According to HSE06, a neutral C-on-N antisite defect (CN) in TiHf2C2N (space group P3m1) (24-atom simulation cell, with respect to the elemental phases) (remark: doubtful: it includes the strain energy of another functional's geometry) has a formation enthalpy of 1.6 eV.

According to r2SCAN+rVV10, a neutral vacant Rb site (VRb) in ordered Rb0.4Na0.6Br (space group C2/m) (30-atom simulation cell, with respect to the elemental phases) (remark: doubtful: it includes the strain energy of another functional's geometry) has a formation enthalpy of 5.4 eV.

According to r2SCAN, a neutral vacant Rh site (VRh) in Rh2PdSn (space group I4/mmm) (32-atom simulation cell, with respect to the elemental phases) has a formation enthalpy of 0.5 eV.

According to LDA, a neutral vacant Se site (VSe) (site 7 of 7) in In4Ga4SSe7 (space group P1) (32-atom simulation cell, with respect to the elemental phases) (remark: doubtful: it includes the strain energy of another functional's geometry) has a formation enthalpy of 2.3 eV.

At the r2SCAN level, a neutral Sn-on-Bi antisite defect (SnBi) in La3Sn4Bi (space group I4/mcm) (32-atom simulation cell, with respect to the elemental phases) shows a formation enthalpy of 0.4 eV.

According to r2SCAN, neutral interstitial B (B_i) in YCu11Zn (space group P-1) (26-atom simulation cell, with respect to the elemental phases) has a formation enthalpy of 1.2 eV.

At the HSE06 level, a neutral vacant Sr site (VSr) in Sr2Pt4Zn3In (space group P-4m2) (30-atom simulation cell, with respect to the elemental phases) (remark: doubtful: it includes the strain energy of another functional's geometry) shows a formation enthalpy of 3.6 eV.

At the MACE-MPA-0+D3(BJ) (machine-learned potential) level, a neutral Mg self-interstitial (Mg_i) in MgInBi (space group F-43m) (24-atom simulation cell, with respect to the elemental phases) shows a formation enthalpy of -0.3 eV.

According to r2SCAN, a neutral vacant Ba site (VBa) (site 1 of 2) in Ba2BiNbO6 (space group R3) (30-atom simulation cell, with respect to the elemental phases) (remark: doubtful) has a formation enthalpy of 6.7 eV.

At the r2SCAN level, a neutral vacant Te site (VTe) (site 2 of 2) in La4AsTe3 (space group R-3m) (32-atom simulation cell, with respect to the elemental phases) shows a formation enthalpy of 4.4 eV.

At the HSE06 level, a neutral Se vacancy (next to 2 Cd and 2 Zn) in Cd3ZnSSe3 (space group Amm2) (32-atom cell, from the pure elements) (remark: doubtful: it includes the strain energy of another functional's geometry) shows a formation enthalpy of 3.4 eV.

According to HSE06, a neutral I-on-Cl antisite defect (ICl) in Cs2PdI2Cl4 (space group I4/mmm) (36-atom simulation cell, with respect to the elemental phases) (remark: doubtful: it includes the strain energy of another functional's geometry) has a formation enthalpy of 0.8 eV.

According to PBEsol, a neutral O interstitial in Sc6Sb5Se (space group C2/m) (36-atom cell, from the pure elements) has a formation enthalpy of -2.6 eV.

At the vdW-DF-cx level, a neutral vacant Li site (VLi) in Na2Li2HfO4 (space group C2/m) (27-atom simulation cell, with respect to the elemental phases) (remark: doubtful: it includes the strain energy of another functional's geometry) shows a formation enthalpy of 4.2 eV.

According to r2SCAN, a neutral vacant Mg site (VMg) (12-fold site) in SrMg6Au4 (space group P-6m2) (33-atom simulation cell, with respect to the elemental phases) has a formation enthalpy of 1.2 eV.

According to r2SCAN+SOC, a neutral Sc vacancy (next to 3 S and 2 Se) in Sc8Se3S4 (space group C2/m) (30-atom cell, from the pure elements) (remark: doubtful: it includes the strain energy of another functional's geometry) has a formation enthalpy of 1.0 eV.